Computed values

compound; system; functional; remark; transition level above valence band of orthorhombic Hf0.5Zr0.5O2 (+4/+3) [eV]; transition level above valence band of orthorhombic Hf0.5Zr0.5O2 (+3/+2) [eV]
O vacancy with added 2 H near the interface of orthorhombic Hf0.5Zr0.5O2(100) on amorphous SiO2; located 0.3 Å inside the orthorhombic Hf0.5Zr0.5O2 layer from interface 1; TASK; "one site in one model; a metastable level in HSE06; the passivant doesn't stay bonded at the defect; the same calculation in HSE06 missed its lab check"; 3.79; 0.28